First-principles data

formula & symmetry & system & experiment & functional & remark & magnetic moment [μB per atom] \\
\hline
NiAuAg$_2$ & R3m, no. 160 & - & - & PBEsol & - & 0.07 \\
CoSi & Pmmn, no. 59 & - & - & AM05 & - & 0.18 \\
MnFeB & P4/mbm, no. 127 & 1:1 superlattice & - & PBEsol & - & 0.51 \\
IrFe$_2$Co$_2$Ni & P2, no. 3 & 1:1 superlattice & - & LDA & - & 1.20 \\
CoNi$_3$Al$_2$ & Cm, no. 8 & - & - & r²SCAN & - & 0.33 \\
MnNbCo$_4$ & F$\bar{4}$3m, no. 216 & 1:1 superlattice & - & OFR2 & - & 1.38 \\
Mn2Co4AlGe & P4/mmm & 1 + 1 superlattice & - & PBEsol & - & 1.13 \\
TaFe$_2$Pt & P4/mmm, no. 123 & - & - & PBEsol & - & 0.68 \\
MnCrB$_2$ & I$\bar{4}$m2, no. 119 & 1:1 superlattice & - & PBEsol & - & 0.37 \\
Ti$_4$CrMoCo$_2$ & P4/mmm, no. 123 & 1:1 superlattice & - & LDA & - & 0.00 \\
Mo4Fe & I4/m & - & - & r²SCAN & - & 0.52 \\
FeCo2Si & Fm-3m & - & saturation moment per atom = 1.5 μB (L2_1, ordered bulk samples) & r²SCAN-L & - & 1.41 \\
PuRh$_3$B$_2$ & P6/mmm, no. 191 & - & - & PBEsol+SOC & - & 0.81 \\
TaTiCo$_6$ & I4mm, no. 107 & 1:1 superlattice & - & r²SCAN & doubtful & 0.68 \\
MnVRh$_2$ & P4/mmm, no. 123 & 3:3 superlattice & - & HSE06 & not the ground state & 1.42 \\
LaMnGa & P4/nmm & - & - & MVS & - & 1.14 \\
Ru6Co4CuNi & P3m1 & 2 + 2 superlattice & - & r²SCAN & - & 0.67 \\
W8CoNi & P4/m & 1 + 1 superlattice & - & PBEsol & - & 0.17 \\
MnNiN & P21212 & 2 + 2 superlattice & - & PBEsol & - & 0.55 \\
NiPtAu$_2$Ag$_4$ & Pc, no. 7 & 2:2 superlattice & - & v2-sregTM & - & 0.07 \\
NdPt2SiGe & I4mm & 1 + 1 superlattice & - & PBEsol+SOC & - & 0.68 \\
CoAlGe & P4/nmm, no. 129 & - & - & WC & - & 0.11 \\
Mn3Fe3Ge2 & Pmmn & 2 + 2 superlattice & - & r²SCAN & - & 1.72 \\
Fe$_2$CoNi$_2$Ir$_7$ & Cmmm, no. 65 & 1:1 superlattice & - & r²SCAN & - & 0.77 \\